Within PBEsol, hexagonal AlPt₂Y₃Mg₃ [P-62m, No. 189] is found to have a lowest zone-centre optic mode frequency (negative when imaginary) of 74.58 cm^-1. Within PBEsol, monoclinic CuCa₂F₈ [C2/m, No. 12] is found to have a lowest zone-centre optic mode frequency (negative when imaginary) of 43.36 cm^-1. tetragonal Al₂Y₄O [I4/mmm, No. 139] was studied in PBEsol, where its lowest zone-centre optic mode frequency (negative when imaginary) equals 88.73 cm^-1. orthorhombic NbYN₂O [Pmc2₁, No. 26] was studied in MACE-MPA-0 (machine-learned potential), where its lowest zone-centre optic mode frequency (negative when imaginary) equals 87.55 cm^-1. Within PBEsol, Na2Li2IrO4 [C2/m] is found to have a lowest zone-centre optic mode frequency (negative when imaginary) of 154.0 cm^-1. tetragonal Y₂CaAs₂ [P4/mbm, No. 127] was studied in PET-OMAD-S (machine-learned potential), where its lowest zone-centre optic mode frequency (negative when imaginary) equals 91.82 cm^-1. BaSrPt2Ga2 [P-3m1] was studied in PET-OMAD-S (machine-learned potential), where its lowest zone-centre optic mode frequency (negative when imaginary) equals 46.19 cm^-1. Sc2Zr3Zn2 [R3m] was studied in PBEsol, where its lowest zone-centre optic mode frequency (negative when imaginary) equals 76.08 cm^-1. trigonal NaGeBiTe₃ [P3m1, No. 156] was studied in PBEsol, where its lowest zone-centre optic mode frequency (negative when imaginary) equals 51.62 cm^-1. Within PBEsol, tetragonal In₂AuNi₂ [P4/mbm, No. 127] is found to have a lowest zone-centre optic mode frequency (negative when imaginary) of 39.04 cm^-1. hexagonal Au₅Ta [P-62m, No. 189] was studied in EAM (force field), where its lowest zone-centre optic mode frequency (negative when imaginary) equals 42.76 cm^-1. Within PBEsol, Ti3SnC [P4/mbm] is found to have a lowest zone-centre optic mode frequency (negative when imaginary) of 81.50 cm^-1.